crystal	case	theory	remark	result
Ga vacancy close to the interface between an amorphous HfO2 layer and the amorphous InGa3Zn2O8 beneath it	3.0 Å into the amorphous InGa3Zn2O8 from interface 1	HSE06	one site in one model; a metastable level; the glass itself may hold the carrier; the defect moves or rebonds away from this site; includes a wider rearrangement of the stack; this method missed its lab check	Fermi level above the amorphous InGa3Zn2O8 VBM at which charge states +1 and 0 have equal formation energy 0.79 eV
oxygen vacancy near the a-Al2O3/a-InGa3Zn2O8 interface	0.8 Å into the amorphous InGa3Zn2O8 from interface 2, at a site bonded to 1 Al + 2 Ga	r2SCAN	one site in one model; one charge is only metastable; a lower structure may be missing; the same calculation in HSE06 missed its lab check	Fermi level above the amorphous InGa3Zn2O8 VBM at which charge states +2 and 0 have equal formation energy 2.81 eV